{"formula": "KBa8Cu8P8", "sg": "P-3m1, trigonal", "xc": "r2SCAN+rVV10", "volume [Å³ per atom]": 25}